Calculated properties

alpha-quartz SiO2, B–Na complex (B(Si)–Na(i)), charge -1, spin 1/2, about C1 symmetry, nucleus: O with 2 Si at 1.60 to 1.66 Å, 1.66 Å from the atom with the most spin | PBEsol on HSE06 geometries (remark: this charge is never the stable one) | isotropic part of the ¹⁷O hyperfine tensor: -62.8 MHz | ¹⁷O anisotropic HFCC A_aniso (A∥ = A_iso + 2A_aniso): -2.29 MHz | ¹⁷O NQCC: -5.49 MHz | spin-up minus spin-down electron count in the atom's Voronoi cell: 0.027 electrons
monoclinic ZrO2, F–Sc complex (F(O)–Sc(Zr)), charge +1, spin 1/2, on the O site with 3 Zr at a mean 2.09 Å, about C1 symmetry, nucleus: Zr with 7 O at 2.05 to 2.24 Å, 2.19 Å from the atom with the most spin | HSE06 (remark: the isotropic part is numerically unsure by about 3 MHz; the isotropic part lacks core polarization) | isotropic hyperfine parameter a for zirconium-91: 10.5 MHz
first TS on the Zr–O cleavage pathway for F⁻ attack on the ZrO2 model cluster Zr(OH)F2-OZr(OH)3 in aqueous solution, 3 further explicit waters, etchant at 1 mol/L, a path on which the metal first binds the new group; at this point: Zr-F forms and H transfer | B3LYP-D4/C-PCM | distance between the central Zr and the leaving O: 1.989 Å | unsigned wavenumber of the imaginary mode: 91 cm^-1 | length of the forming Zr–F bond: 3.424 Å | ∠(forming bond, bond to LG): 69 degrees
gaseous Ga(NMe2)3, name: tris(dimethylamido)gallium | binary-encounter-Bethe (BEB) theory on G0W0 levels//ωB97X-D3(BJ) (remark: not checked against measurements) | electron energy at which the ionization cross section peaks: 74 eV
one H2S molecule on free-standing monolayer 1H-MoS2 with a hole of one ring (three Mo and three S columns) | RPBE-D3(0) on r2SCAN+rVV10 geometries (remark: r2SCAN+rVV10 missed its lab check on the few such cases measured; the empty sheet may be in a higher spin state; one such state, which may not be the lowest) | dissociative chemisorption energy relative to the free gas molecule: -2.00 eV
RuCp2 adsorbed on TiN(111), with a full layer of F in the places of the next N, coverage 1.08 per nm², intact | r2SCAN+rVV10 (remark: an idealized termination) | adsorbate net charge from Bader analysis: 0.02 e | Δφ upon adsorption: -0.05 eV
bare GaN(10-10), F atom (bonded to C; one of 6 alike) of intact adsorbed hexafluoroacetylacetone (enol), coverage 1.01 per nm² | HSE06 ΔSCF on r2SCAN+rVV10 geometries (remark: not checked against measurements; at best metastable, as a reacted form is lower) | ΔEB(F 1s) vs. F bonded to C in gas-phase Hhfac, mean of 6 alike atoms: -1.73 eV
Mg/Ti co-substituted wurtzite AlN with cation-site fractions of 16.7% Mg and 16.7% Ti, Al32Mg8Ti8N48 SQS (one configuration), (0001) film strained biaxially by +1%, homogeneous +P to -P or reverse switching through the layered hexagonal structure | LDA (remark: the same calculation in r2SCAN+rVV10 missed its lab check; real films switch at far lower fields) | intrinsic coercive field from the maximum slope of the switching path, forward: 16.3 MV/cm | theoretical intrinsic coercivity from the steepest slope of the polarization-reversal path, backward: 16.0 MV/cm
gaseous TiF3(NH2), name: amidotrifluorotitanium | G0W0@ωB97X-D3(BJ)//ωB97X-D3(BJ) (remark: not checked against measurements) | ionisation energy of occupied level 7, counted from the highest, degenerate levels grouped: 16.2 eV | ionisation energy of occupied level 8, counted from the highest, degenerate levels grouped: 17.6 eV | ionisation energy of occupied level 9, counted from the highest, degenerate levels grouped: 27.1 eV | ionisation energy of occupied level 10, counted from the highest, degenerate levels grouped: 36.0 eV
Cl absorbed interstitially just under the Si-terminated IrSi(011) surface, lattice setting b < a < c, 1.3 × 10¹⁴ Cl atoms/cm², most stable site at depth 2.15–4.3 Å | rev-vdW-DF2 (remark: this method missed its lab check on pure metals; a whole plane shifted sideways, so it may depend on the slab's size; metastable, as a structure with a displaced host atom lies lower) | absorption energy E_abs of Cl referenced to HCl(g) − 1/2 H2(g) (negative when exothermic): 4.56 eV | energy with respect to surface-adsorbed Cl: 5.93 eV
Si2 W1 (I4/mmm), bound P–vacancy pair, with the vacancy on the W site,, P coordination: 7 Si + 1 W | r²SCAN | P vibrational energy ħω (lowest of three modes, frozen host lattice): 33 meV | P vibrational energy ħω (middle of three modes, frozen host lattice): 36 meV | energy of the highest of the three local vibrational modes of P in a frozen host lattice: 41 meV
As1 Ga1 (F-43m), substitutional Ni on the Ga site at the Ga-core vacancy-type Frank partial, partial with b = 1/3⟨111⟩ bounding a (111) stacking fault, ξ ∥ ⟨110⟩, lowest-energy core of those found, 1 defect per 16.0 Å of line length | r²SCAN (remark: not checked against measurements) | core-site defect level (0/-1) above bulk Ev: 0.35 eV | core-site defect level (-1/-2) above bulk Ev: 0.66 eV | (0/-1) transition level above the bulk valence band maximum for the defect in bulk material: 0.29 eV
amorphous Ga-Zn oxide (Ga:Zn = 2:1), O atom (neighbours Zn at 1.85 Å (which has 4 O), Ga at 1.86 Å (4 O), Ga at 1.88 Å (4 O)), defect-free, quenched sample 8, 1 eV broadening, energy scale calibrated to ZnO's measured peak | r2SCAN with half a core hole (remark: not checked against measurements; a learned potential made the glass) | maximum cross-section σ_max of the 1st of 2 O K-edge absorption peaks: 1.20 Mb | cross section at the 2nd of 2 maxima in the O K-edge NEXAFS: 0.51 Mb
single Re adatom on the Au(111) surface | transition-state theory on r2SCAN+rVV10 (remark: this method missed its lab check on barriers; only a scale, as the barrier is under 3 kT) | Γ_hop per path in the easiest direction at 250 °C: 1.3e+11 s⁻¹ | Γ_hop per path in the easiest direction at 400 °C: 2.3e+11 s⁻¹
free-standing wz-AlN(11-20) (bulk space group P6_3mc, thickness of 10 cation layers), H2O coverage of 4 per 27 Å² on each side | r2SCAN+rVV10 (remark: not checked against measurements) | 0 K formation energy E_form relative to wurtzite bulk (P63mc) and H2O(g): -455.5 meV per cation
arsenic-doped diamond (Fd-3m, 3.12% of C sites substituted, 5.5×10²¹ cm⁻³), neutral dopants in a periodic supercell, undoped r2SCAN lattice parameters, without SOC | r²SCAN (remark: not checked against measurements; the Fermi level is uncertain) | Fermi level relative to the conduction band minimum: 0.597 eV
cubic In2O3, Zn–vacancy complex (Zn(In)–V(In)), on In bonded to 6 O at 2.18 Å on average and In bonded to 6 O at 2.19 Å on average, magnetization 0 μB per cell at charge -2 and 1 μB per cell at charge -3, not the lowest-energy form at charge -2 | DD-r2SCAN (remark: one charge is never the lowest (negative U); a lower electronic state was found; the pair isn't bound at some charges; such values missed their lab check) | structural relaxation energy of the q = -2 state from the atomic positions of the q = -3 state: 2.79 eV
bare amorphous Al2O3, Cl atom (bonded to B, and to Al of the surface; one of 2 alike) of intact adsorbed BCl3, coverage 0.90 per nm² | r2SCAN ΔSCF on r2SCAN+rVV10 geometries (remark: not checked against measurements; one small patch, and a learned potential made the glass; at best metastable, as a reacted form is lower; a bond of the surface opens) | Cl 2p3/2 XPS chemical shift referenced to the Cl atom bonded to B in the free BCl3 molecule: -1.34 eV | initial-state term of ΔEB(Cl 2p3/2) relative to Cl attached to B in BCl3 gas: -0.10 eV | Cl 2p3/2 core-level shift minus its initial-state part, relative to Cl bonded to B in gas-phase BCl3: -1.24 eV
2H-MoS2 (space group P63/mmc) doped with 2.3×10²¹ cm⁻³ fluorine occupying 6.25% of the sulfur sites, bulk vdW solid, neutral dopant array, undoped-host lattice parameters from r2SCAN+rVV10, site point group m, SOC off | r2SCAN on r2SCAN+rVV10 geometries (remark: not checked against measurements; another form is close in energy, and other methods may prefer it) | conduction valley energy at K relative to the CB edge, undoped host: 0.065 eV | Δ(E_K − E_CBM) of the conduction valley at K on doping: -0.037 eV
amorphous In-Ga-Zn oxide (In:Ga:Zn = 5:1:6), O atom (neighbours Ga at 1.92 Å (which has 5 O), Zn at 1.96 Å (4 O), In at 2.09 Å (4 O); 2.94 Å from the defect) at an O vacancy with one H 3.5 Å away (charge 0; as H on metal; the missing O was bonded to 3 In; the metals nearest to the vacant site are In at 2.0 Å, In at 2.3 Å, In at 2.5 Å, In at 2.8 Å and Zn at 3.4 Å) | r²SCAN (remark: a learned potential made the glass; it may ionize in a larger cell; this form is never the stable one in HSE06) | l = 0 component of the spin population in the atom's PAW augmentation sphere: 0.004 electrons | p contribution to the atom's net spin in its projector augmented-wave (PAW) sphere: 0.044 electrons
a (001) superlattice of perovskite BaTiO3 and BaSnO3, 1 and 1 cation planes in turn, stress-free, space group Amm2, pseudocubic axes a ≤ b | r2SCAN+rVV10 (remark: not checked against measurements) | unit cell parameter a: 4.092 Å | lattice parameter b: 4.092 Å | unit cell parameter c: 4.027 Å | V_cell/Z: 67.43 Å^3 | ⟨B–X–B⟩ angle (B = octahedral cation, X = bridging anion): 175.2 degrees | largest absolute difference between a cell angle and 90°: 0.2 degrees
gaseous RuI2(CO), name: carbonyldiiodoruthenium | binary-encounter-Bethe (BEB) theory on G0W0 levels//ωB97X-D3(BJ) (remark: not checked against measurements) | total electron impact ionisation cross-section at 10 eV: 0.344 Å² | total electron impact ionisation cross-section at 12 eV: 2.27 Å² | total electron impact ionisation cross-section at 15 eV: 5.62 Å² | total electron impact ionisation cross-section at 20 eV: 10.0 Å² | total electron impact ionisation cross-section at 30 eV: 15.6 Å² | total electron impact ionisation cross-section at 50 eV: 19.1 Å²
a-InGaZnO4 obtained at a quenching rate of 270 K ps⁻¹, In atom (bonded to 6 O; 3.84 Å from the defect) at interstitial H (charge +1; as a hydroxyl; nearest metals Ga at 2.4 Å, Zn at 2.5 Å, Ga at 3.2 Å, Ga at 3.3 Å and In at 3.4 Å) | LAK on r2SCAN geometries (remark: such values missed their lab check, which had only other elements; a learned potential made the glass) | QCC C_Q for In-115: -178 MHz
H2O* dissociation to OH* + H* on CH2CHCH2/Ir(111) with 2.9 CH2CHCH2 species/nm², 1.03 nm² of surface per periodic cell | optB88-vdW//rev-vdW-DF2 (remark: not checked against measurements) | surface reaction energy ΔE, each adsorbate in its own cell: -0.01 eV
initially bare tetragonal SrTiO3(001), TiO2-ended, after adsorbing 0.8 HF per nm², reaction HF(g) → HF(surface, split or whole), 1.21 nm² cell | rev-vdW-DF2//r2SCAN+rVV10 (remark: not checked against measurements) | ΔEr averaged over coverage from 0 to this value: -1.89 eV
In-Zn-O in the amorphous phase (In:Zn at. ratio 1:2), mean spectrum of 8 random O atoms, quenched sample no. 7, free of defects, convolved with a 1 eV broadening function, energies calibrated on the observed peak of ZnO | r2SCAN with a full core hole (remark: such values missed their lab check; a learned potential made the glass) | oxygen K-edge XAS onset (0.25 Mb cross-section threshold): 531.72 eV | centroid energy of the O K-edge absorption spectrum between 528 and 548 eV: 538.37 eV | oxygen K-edge absorption peak energy (1st of 2 peaks): 534.1 eV | O K-edge XAS peak position (peak 2 of 2): 537.5 eV
bilayer of GaSe-type Ga2SSe (S-Ga-Ga-Se from the bottom) sliding from AbbA BccB to AbbA CaaC stacking, site order: bottom to top, uppercase = anion | rev-vdW-DF2 (remark: not checked against measurements; sensitive to the choice of valence shells) | interlayer binding energy (in AbbA BccB stacking): 15.76 meV/Å² | sliding barrier (out of AbbA BccB stacking): 15.39 meV per unit cell | sliding barrier per area (out of AbbA BccB stacking): 1.303 meV/Å² | sliding barrier (out of AbbA CaaC stacking): 12.05 meV per unit cell | peak interlayer shear stress (out of AbbA BccB stacking): 301 MPa
H2O2 + Si(OH)3(OSc(OH)2(H2O)) → Sc(OH)2(OOH)(H2O) + Si(OH)4 (in water), solutes in molecular (undissociated) form, 1 M in pure water, implicit solvation only | DLPNO-CCSD(T)/CBS//B3LYP-D4 plus ωB97M-V/SMD solvation (remark: checked against only a few measurements) | G(products) − G(reactants) at 25 °C: 5.7 kJ/mol
the gas-phase reaction Hf(CH3O)(MeCp)2(CH3) + cyclo[OSiH2OSiH2OSiH2] → Hf(OSiH2OSiH2OSiH2OCH3)(MeCp)2(CH3), second reactant: a molecular model of a siloxane ring of three Si; surface modeled: silica | ωB97X-D3(BJ) | r(Hf···O) in the product (cleaved bond): 4.50 Å | residual Hf···O Mayer bond order in the product after cleavage of that bond: 0.00 | product Hf-O bond length (bond formed by the reaction): 1.99 Å | product Mayer bond order for the newly created Hf–O bond: 0.87 | product Si-O bond length (bond formed by the reaction): 1.64 Å | product Mayer bond order for the newly created Si–O bond: 1.15
atomic F overlayer on the Si-terminated (021) facet of ZrSi2, axes c < a < b, 9.8 F atoms/nm² | RPBE on rescaled rev-vdW-DF2 geometries (remark: the same calculation in rev-vdW-DF2 missed its lab check on pure metals) | E_ads per F atom vs. gas-phase HF − ½ H2, negative when exothermic: -1.01 eV
all-amorphous HfO2-on-In3GaZn2O8 stack, In atom (bonded to 3 O at 2.15 to 2.45 Å; 1.6 Å from the defect's centre; 0.5 Å into the amorphous In3GaZn2O8 from the interface) at an O vacancy (charge 0; 0.7 Å into the amorphous In3GaZn2O8 from the interface) in a stack | HSE06 ΔSCF (remark: atoms' shifts narrowly missed their lab check; one small model of the interface) | In 3d CLS vs. the same atom with the defect absent: -0.59 eV
bare buckled-dimer Ge(100)-p(2×2) + O (6.3 nm⁻²), recoil ejection of GeO from the surface, kick along the outward normal to the group GeO as a whole with ligands that it shared with its neighbours, which has 1 Ge-O and 1 O-Ge bonds to the surface and whose Ge is outermost, 1.28 nm² cell at 0 K | r2SCAN molecular dynamics (remark: this method missed its lab check on differences between elements' cohesive energies; the threshold for a recoil of one of its atoms alone could be quite different) | min. recoil energy required for ejection: 6.84 eV | ratio of the threshold recoil energy Tth to the fixed-atom removal energy E_rem: 1.19